formula  system  method  remark  result
a-In-Ga-O (cation ratio In:Ga = 1:5)  O atom (bonded to 1 In and 2 Ga at 1.79 to 2.10 Å), defect-free, quenched sample 6  LAK on r2SCAN geometries  such values missed their lab check; a learned potential made the glass  oxygen-17 quadrupolar coupling C_Q 4.38 MHz
amorphous Ga2O3 (a-Ga2O3)  O atom (bonded to 3 Ga; 2.48 Å from the defect) at interstitial H (charge -1; as H on metal; nearest metals Ga at 1.5 Å, Ga at 2.5 Å, Ga at 2.8 Å, Ga at 3.0 Å and Ga at 3.2 Å)  HSE06 on r2SCAN geometries  such values missed their lab check; a learned potential made the glass; usually not the lowest form at this charge; includes a lasting rearrangement of the glass  oxygen-17 quadrupolar coupling C_Q 6.11 MHz
amorphous Ga-Zn oxide (Ga:Zn = 1:2)  O atom (bonded to 1 Ga and 2 Zn at 1.81 to 1.96 Å), defect-free, quenched sample 6  r2SCAN with semicore states  such values missed their lab check; a learned potential made the glass  oxygen-17 quadrupolar coupling C_Q 3.66 MHz
amorphous Ga-Zn oxide (Ga:Zn = 5:1)  O atom (bonded to 2 Ga and 2 Zn at 1.86 to 2.16 Å), defect-free, quenched sample 8  LAK on r2SCAN geometries  such values missed their lab check; a learned potential made the glass  oxygen-17 quadrupolar coupling C_Q 2.40 MHz
a-Ga-Zn-O (cation ratio Ga:Zn = 2:1)  O atom (bonded to 2 Ga and 1 Zn at 1.85 to 1.95 Å), defect-free, quenched sample 6  LAK on r2SCAN geometries  such values missed their lab check; a learned potential made the glass  oxygen-17 quadrupolar coupling C_Q -3.36 MHz
amorphous InGaZnO4 (cooled at 3 K/ps)  O atom (bonded to 1 In, 1 Ga and 2 Zn; 3.21 Å from the defect) at an O vacancy holding one H (charge +1; as H on metal; the missing O was bonded to 1 In, 1 Ga and 1 Zn; nearest metals Ga at 1.9 Å, Zn at 1.9 Å, In at 2.2 Å, Ga at 3.5 Å and Ga at 3.5 Å)  DFT (r2SCAN)  such values missed their lab check; a learned potential made the glass  oxygen-17 quadrupolar coupling C_Q 2.66 MHz; asymmetry η_Q of the quadrupole coupling tensor 0.44
a-In-Ga-O (cation ratio In:Ga = 2:1)  O atom (neighbours Ga at 1.98 Å (which has 4 O), Ga at 2.16 Å (6 O), In at 2.19 Å (6 O), In at 2.24 Å (5 O); 2.29 Å from the defect) at an O vacancy holding one H (charge +1; as H on metal; the missing O was bonded to 1 In and 2 Ga; nearest metals Ga at 1.8 Å, Ga at 2.0 Å, In at 2.6 Å, In at 3.3 Å and In at 3.3 Å)  HSE06 on r2SCAN geometries  such values missed their lab check; a learned potential made the glass  oxygen-17 quadrupolar coupling C_Q 1.54 MHz; asymmetry η_Q of the quadrupole coupling tensor 0.62
amorphous In-Ga-Zn oxide (In:Ga:Zn = 1:4:1)  O atom (bonded to 1 In and 2 Ga; 3.59 Å from the defect) at interstitial H (charge +1; as a hydroxyl; nearest metals Ga at 2.3 Å, Ga at 2.6 Å, In at 2.7 Å, Zn at 3.0 Å and Ga at 3.2 Å)  LAK on r2SCAN geometries  such values missed their lab check; a learned potential made the glass  oxygen-17 quadrupolar coupling C_Q 4.79 MHz
In-Ga-Zn oxide (amorphous, 1:2:1 metal atomic ratio)  O atom (bonded to 2 In and 2 Zn; 3.68 Å from the defect) at an O vacancy holding one H (charge +1; as H on metal; the missing O was bonded to 1 In, 1 Ga and 1 Zn; nearest metals Ga at 1.8 Å, Zn at 2.3 Å, In at 2.6 Å, Ga at 3.2 Å and Zn at 3.3 Å)  LAK on r2SCAN geometries  such values missed their lab check; a learned potential made the glass  oxygen-17 quadrupolar coupling C_Q 0.99 MHz
a-Ga-Zn-O (cation ratio Ga:Zn = 1:1)  O atom (bonded to 1 Ga and 3 Zn; 3.50 Å from the defect) at interstitial H (charge +1; as a hydroxyl; nearest metals Ga at 2.4 Å, Zn at 2.6 Å, Ga at 2.7 Å, Zn at 2.9 Å and Ga at 3.1 Å)  HSE06 on r2SCAN geometries  such values missed their lab check; a learned potential made the glass; the sign means little, as η is near 1  oxygen-17 quadrupolar coupling C_Q 2.92 MHz
In-Ga-Zn oxide (amorphous, 3:2:1 metal atomic ratio)  O atom (bonded to 2 In and 1 Ga at 1.84 to 2.16 Å), defect-free, quenched sample 4  LAK on r2SCAN geometries  such values missed their lab check; a learned potential made the glass  oxygen-17 quadrupolar coupling C_Q 3.42 MHz
a-In-Zn-O (cation ratio In:Zn = 1:2)  O atom (bonded to 3 Zn; 3.80 Å from the defect) at interstitial H (charge -1; as a hydroxyl; nearest metals Zn at 2.2 Å, Zn at 2.5 Å, Zn at 2.6 Å, In at 2.8 Å and In at 2.9 Å)  LAK on r2SCAN geometries  such values missed their lab check; a learned potential made the glass; it may ionize in a larger cell; metals trap two of the electrons, and in HSE06 such forms are almost never as stable as charge +1  oxygen-17 quadrupolar coupling C_Q 3.62 MHz
a-In-Ga-O (cation ratio In:Ga = 1:1)  O atom (bonded to 1 In and 2 Ga at 1.84 to 2.11 Å), defect-free, quenched sample 7  LAK on r2SCAN geometries  such values missed their lab check; a learned potential made the glass  oxygen-17 quadrupolar coupling C_Q 5.50 MHz
a-In-Ga-O (cation ratio In:Ga = 1:2)  O atom (bonded to 1 In and 3 Ga; 3.88 Å from the defect) at an O vacancy (charge +2; the missing O was bonded to 3 In and 1 Ga; nearest metals Ga at 2.3 Å, In at 2.3 Å, In at 2.4 Å, In at 2.7 Å and Ga at 2.9 Å)  LAK on r2SCAN geometries  such values missed their lab check; a learned potential made the glass  oxygen-17 quadrupolar coupling C_Q 3.39 MHz
a-In-Ga-O (cation ratio In:Ga = 3:1)  O atom (neighbours Ga at 1.86 Å (which has 5 O), Ga at 1.87 Å (5 O), In at 2.18 Å (5 O); 3.97 Å from the defect) at interstitial H (charge -1; as H on metal; nearest metals In at 1.8 Å, In at 1.9 Å, Ga at 2.8 Å, In at 3.1 Å and In at 3.4 Å)  HSE06 on r2SCAN geometries  such values missed their lab check; a learned potential made the glass; usually not the lowest form at this charge  oxygen-17 quadrupolar coupling C_Q 5.71 MHz; asymmetry η_Q of the quadrupole coupling tensor 0.33
In-Ga-Zn oxide (amorphous, 2:3:1 metal atomic ratio)  O atom (bonded to 1 In and 2 Ga; 3.47 Å from the defect) at an O vacancy (charge +2; the missing O was bonded to 1 In and 2 Ga; nearest metals Ga at 1.9 Å, Ga at 2.3 Å, In at 2.5 Å, In at 3.0 Å and Ga at 3.2 Å)  LAK on r2SCAN geometries  such values missed their lab check; a learned potential made the glass  oxygen-17 quadrupolar coupling C_Q 3.80 MHz
In-Ga-Zn oxide (amorphous, 2:1:3 metal atomic ratio)  O atom (bonded to 4 In at 2.12 to 2.26 Å), defect-free, quenched sample 7  LAK on r2SCAN geometries  such values missed their lab check; a learned potential made the glass  oxygen-17 quadrupolar coupling C_Q 1.85 MHz
a-In-Zn-O (cation ratio In:Zn = 1:1)  O atom (bonded to 4 Zn; 2.85 Å from the defect) at interstitial H (charge -1; as H on metal; nearest metals Zn at 1.6 Å, Zn at 1.7 Å, In at 3.3 Å, Zn at 3.5 Å and In at 3.6 Å)  DFT (r2SCAN)  such values missed their lab check; a learned potential made the glass; usually not the lowest form at this charge  oxygen-17 quadrupolar coupling C_Q 1.58 MHz; asymmetry η_Q of the quadrupole coupling tensor 0.38
amorphous In-Ga-Zn oxide (In:Ga:Zn = 10:1:1)  O atom (bonded to 3 In and 1 Ga at 1.87 to 2.56 Å), defect-free, quenched sample 6  LAK on r2SCAN geometries  such values missed their lab check; a learned potential made the glass  oxygen-17 quadrupolar coupling C_Q 3.15 MHz
a-In-Zn-O (cation ratio In:Zn = 1:5)  O atom (bonded to 4 Zn; 3.01 Å from the defect) at interstitial H (charge -1; as H on metal; nearest metals Zn at 1.6 Å, Zn at 1.6 Å, Zn at 2.6 Å, Zn at 2.7 Å and Zn at 2.9 Å)  LAK on r2SCAN geometries  such values missed their lab check; a learned potential made the glass; the structure isn't a minimum in HSE06; usually not the lowest form at this charge; includes a lasting rearrangement of the glass  oxygen-17 quadrupolar coupling C_Q 3.20 MHz
In-Ga-Zn oxide (amorphous, 2:1:2 metal atomic ratio)  O atom (bonded to 2 In and 1 Ga; 2.63 Å from the defect) at interstitial H (charge +1; as a hydroxyl; nearest metals Zn at 2.5 Å, Ga at 2.5 Å, Zn at 2.5 Å, In at 2.7 Å and In at 2.7 Å)  LAK on r2SCAN geometries  such values missed their lab check; a learned potential made the glass; includes a lasting rearrangement of the glass  oxygen-17 quadrupolar coupling C_Q 3.60 MHz
a-In-Zn-O (cation ratio In:Zn = 2:1)  O atom (bonded to 2 In and 2 Zn; 3.34 Å from the defect) at an O vacancy (charge 0; the missing O was bonded to 3 In and 1 Zn; nearest metals In at 1.7 Å, In at 2.2 Å, Zn at 2.3 Å, In at 2.7 Å and Zn at 3.4 Å)  LAK on r2SCAN geometries  such values missed their lab check; a learned potential made the glass; it may ionize in a larger cell  oxygen-17 quadrupolar coupling C_Q 2.00 MHz
In-Ga-Zn oxide (amorphous, 5:1:6 metal atomic ratio)  O atom (bonded to 1 In, 1 Ga and 1 Zn; 3.92 Å from the defect) at an O vacancy (charge 0; the missing O was bonded to 2 In and 2 Zn; nearest metals In at 1.7 Å, Zn at 1.7 Å, In at 2.4 Å, Zn at 2.7 Å and Zn at 3.1 Å)  DFT (r2SCAN)  such values missed their lab check; a learned potential made the glass  oxygen-17 quadrupolar coupling C_Q 5.00 MHz; asymmetry η_Q of the quadrupole coupling tensor 0.40
In-Ga-Zn oxide (amorphous, 3:1:1 metal atomic ratio)  O atom (neighbours In at 2.04 Å (which has 6 O), In at 2.10 Å (5 O), In at 2.10 Å (6 O); 2.81 Å from the defect) at an O vacancy holding one H (charge +1; as H on metal; the missing O was bonded to 2 In, 1 Ga and 1 Zn; nearest metals Ga at 1.7 Å, In at 2.2 Å, In at 2.3 Å, Zn at 2.7 Å and Ga at 3.2 Å)  DFT (r2SCAN)  such values missed their lab check; a learned potential made the glass; includes a lasting rearrangement of the glass  oxygen-17 quadrupolar coupling C_Q 4.49 MHz; asymmetry η_Q of the quadrupole coupling tensor 0.72